DFT results

Compound	Space group	System	Method	Remark	Surface energy [J/m2]
(1 1 0) orthorhombic Tl₄SeI₂ surface	Cmce	-	r²SCAN+rVV10	perhaps lowered by a distortion	0.14
(1 0 1) monoclinic AlCo₄Fe surface	C2/m	-	r2SCAN	-	2.38
monoclinic PaCl₅ (protactinium pentachloride)	C2/c	(1 1 1) face	r²SCAN+rVV10	perhaps lowered by a distortion	0.14
(1 0 1̄) monoclinic CsLi₂O₃H₃ surface	P2₁/m	-	r2SCAN	-	0.20
(1 0 2̄) monoclinic potassium hexachlorotellurate surface	-	-	r²SCAN+rVV10	-	0.15
(2 1 0) cubic Tc₂NbTa surface	Fm3̄m	-	r2SCAN	-	3.36
In3CrO6	R-3	(11-20) surface	r2SCAN	-	1.47
orthorhombic Se₂I₂ (diselenium diiodide)	Aea2	(0 0 1) face	r²SCAN+rVV10	-	0.20
TiIn	P4/mmm	(110) surface	r2SCAN	-	1.29
V6NiGa	Pm-3	(100) surface	r2SCAN	-	2.48
(0 0 1) orthorhombic Cu₃PdCa₄ surface	Pmm2	-	r2SCAN	-	0.51
(2 1 1) cubic Al₁₂AuY₄ surface	Im3̄m	-	r2SCAN	-	1.34
(0 0 1) tetragonal SnPbTe₂ surface	P4/mmm	-	r²SCAN+rVV10	perhaps lowered by a distortion	0.42
(0 0 1) monoclinic CsTaP₂O₈ surface	C2/m	-	r²SCAN+rVV10	may be polar	1.19
(3 2 1) A15 trivanadium silicide surface	Pm3̄n	-	r2SCAN	-	2.63
(2 0 1) orthorhombic CaSr₃S₄ surface	Cmmm	-	r²SCAN+rVV10	-	0.57